Computed values

Calculations on a neutral cobalt vacancy (V_Co) in cobalt aluminate (Fd-3m) (pure-element reservoirs, 28-atom supercell) with r2SCAN+rVV10 (remark: doubtful: it includes the strain energy of another functional's geometry) yield a formation energy of 4.28 eV.
Calculations on a neutral oxygen vacancy (V_O) in cubic antiperovskite Ca3SnO (pure-element reservoirs, 35-atom supercell) with MACE-MPA-0 (machine-learned potential) yield a formation energy of 6.86 eV.
With r2SCAN, we obtain for a neutral titanium antisite on the barium site (Ti_Ba) in Ba2TiNbO6 (P4/mmm) (pure-element reservoirs, 30-atom supercell) a formation energy of 4.05 eV.
With PBEsol, we obtain for a neutral Sn vacancy (site 2 of 5) in SiSn (Cm) (30-atom cell, Si-rich) a formation energy of 2.03 eV.
Calculations on a neutral nitrogen vacancy (V_N) in w-boron nitride (P6_3mc) (supercell of 48 atoms, under nitrogen-rich conditions) with PBE yield a formation energy of 7.66 eV.
With PET-OMat-S+D3(BJ) (machine-learned potential), we obtain for a neutral magnesium vacancy (V_Mg) in ordered Mg0.25Cd0.5Zn0.25S (Pm) (-1.2% biaxial strain in the (001) plane ({10-10} of the parent hexagonal lattice), 32-atom supercell, relative to the pure elements) a formation energy of 5.58 eV.
Calculations on a neutral titanium vacancy (V_Ti) (site 2 of 2) in Pb3ZrTi2O9 (P4mm) (pure-element reservoirs, 30-atom supercell) with r2SCAN+rVV10 (remark: doubtful: it includes the strain energy of another functional's geometry) yield a formation energy of 13.92 eV.
Calculations on neutral interstitial indium (In_i) in ordered In0.8Ga0.2P (Cm) (pure-element reservoirs, 30-atom supercell) with PET-OMat-S (machine-learned potential) yield a formation energy of 2.65 eV.
Calculations on a neutral antimony vacancy (V_Sb) (site 2 of 2) in ordered Sn0.5Ge0.5Sb2Te4 (C2/m) (pure-element reservoirs, 42-atom supercell) with SevenNet-l3i5 (machine-learned potential) (remark: doubtful: it includes the strain energy of another functional's geometry) yield a formation energy of 0.94 eV.
Calculations on a neutral silicon antisite on the germanium site (Si_Ge) in ordered Ge1.5Si1.5N4 (P-6) (pure-element reservoirs, 28-atom supercell) with PET-OMat-S (machine-learned potential) yield a formation energy of -2.43 eV.
With PBE, we obtain for neutral interstitial hydrogen (H_i) in ordered Hf0.75Zr0.25O2 (P1) (pure-element reservoirs, 36-atom supercell) (remark: doubtful: it includes the strain energy of another functional's geometry) a formation energy of 2.54 eV.
With rev-vdW-DF2, we obtain for a neutral antimony vacancy (V_Sb) in GeBiSbTe4 (R3m) (pure-element reservoirs, 28-atom supercell) a formation energy of 1.67 eV.
Calculations on a neutral silicon vacancy (V_Si) (site 4 of 4) in ordered Zr0.5Ti0.5Si2 (Amm2) (pure-element reservoirs, 30-atom supercell) with r2SCAN yield a formation energy of 1.51 eV.
Calculations on a neutral silicon antisite on the tin site (Si_Sn) in ordered Sn0.5Ge0.25Si0.25O2 (C2) (pure-element reservoirs, 24-atom supercell) with PBE yield a formation energy of -4.53 eV.
With PET-OMat-S (machine-learned potential), we obtain for neutral interstitial hydrogen (H_i) in Ga13C2 (R-3m) (supercell of 30 atoms, under gallium-rich conditions) a formation energy of 0.40 eV.
Calculations on a neutral C vacancy (next to 3 Ge and 1 Si) in GeSiC2 (P63mc) (32-atom cell, from the pure elements) with MACE-MPA-0 (machine-learned potential) yield a formation energy of 1.93 eV.
With MACE-MPA-0 (machine-learned potential), we obtain for a neutral carbon vacancy (V_C) in TiHfCN (R3m) (pure-element reservoirs, 28-atom supercell) a formation energy of 1.65 eV.
Calculations on a neutral antimony antisite on the tellurium site (Sb_Te) (site 1 of 4) in BiSb3Se2Te4 (Cm) (pure-element reservoirs, 30-atom supercell) with PBE+D3(BJ) yield a formation energy of 0.91 eV.
With SevenNet-l3i5 (machine-learned potential), we obtain for a neutral lutetium antisite on the aluminum site (Lu_Al) in LuYAl2O6 (Imm2) (pure-element reservoirs, 40-atom supercell) a formation energy of 0.70 eV.
Calculations on a neutral vanadium vacancy (Vac_V) in L12 VPt3 (supercell of 32 atoms, under platinum-rich conditions) with SevenNet-0 (machine-learned potential) yield a formation energy of 0.27 eV.
With revPBE, we obtain for a neutral molybdenum antisite on the titanium site (Mo_Ti) in TiMoS4 (P-6m2) (pure-element reservoirs, 24-atom supercell) (remark: doubtful: it includes the strain energy of another functional's geometry) a formation energy of 1.34 eV.
Calculations on a neutral Si vacancy in NiSi (Pmmn) (32-atom cell, Ni-rich) with r2SCAN+rVV10 (remark: doubtful: it includes the strain energy of another functional's geometry) yield a formation energy of 0.37 eV.
Calculations on a neutral barium vacancy (V_Ba) in Ba2PbTiO6 (Cm) (pure-element reservoirs, 30-atom supercell) with PBE yield a formation energy of 8.39 eV.
With PET-MAD-S 1.6 (machine-learned potential), we obtain for a neutral titanium vacancy (V_Ti) (14-fold site) in Ti4NbReIr2 (R-3m) (pure-element reservoirs, 32-atom supercell) a formation energy of 0.76 eV.
Calculations on a neutral mercury vacancy (V_Hg) (site 1 of 2) in ordered Hg0.5Zn0.5S (R3m) (pure-element reservoirs, 32-atom supercell) with MACE-MPA-0 (machine-learned potential) yield a formation energy of 1.48 eV.
With PBE, we obtain for a neutral hafnium vacancy (V_Hf) (next to 4 C and 2 N) in Hf2CN (P4/mmm) (pure-element reservoirs, 32-atom supercell) a formation energy of 5.80 eV.
Calculations on a neutral titanium vacancy (V_Ti) in HfTiN (Pmn2_1) (pure-element reservoirs, 24-atom supercell) with r2SCAN (remark: doubtful: it includes the strain energy of another functional's geometry) yield a formation energy of 3.80 eV.
With vdW-DF-cx, we obtain for a neutral Ru-on-Cu antisite in RuCuAl4 (I422) (24-atom cell, from the pure elements) (remark: doubtful: it includes the strain energy of another functional's geometry) a formation energy of 0.01 eV.
With PBEsol+D3(BJ), we obtain for a neutral O interstitial in Ge5SiN8 (I-4) (28-atom cell, from the pure elements) (remark: doubtful: it includes the strain energy of another functional's geometry) a formation energy of 0.76 eV.
Calculations on a neutral zinc antisite on the mercury site (Zn_Hg) (next to 1 S and 3 Se) in ordered Hg0.5Zn0.5S0.75Se0.25 (P3m1) (pure-element reservoirs, 32-atom supercell) with PBEsol yield a formation energy of -1.23 eV.
With PET-MAD-S 1.6 (machine-learned potential), we obtain for neutral interstitial carbon (C_i) in tantalum digermanide (P3_212) (supercell of 27 atoms, under tantalum-rich conditions) a formation energy of 3.33 eV.
With r2SCAN+rVV10, we obtain for a neutral nitrogen vacancy (V_N) (site 2 of 3) in Ga2AlN3 (Cmc2_1) (pure-element reservoirs, 24-atom supercell) (remark: doubtful: it includes the strain energy of another functional's geometry) a formation energy of 4.72 eV.